DFT results

Ca$_2$IrP$_2$ (space group C2/m) by r2SCAN -> bulk elastic modulus 80 GPa
Ca$_2$Ni$_3$Ir (space group R$\bar{3}$m) by r2SCAN -> bulk elastic modulus 122 GPa
Ca$_2$Ir$_2$ZnGa$_3$ (space group Cm) by r2SCAN -> bulk elastic modulus 59 GPa
BaRuTaO6 (space group P312) by r2SCAN -> bulk elastic modulus 98 GPa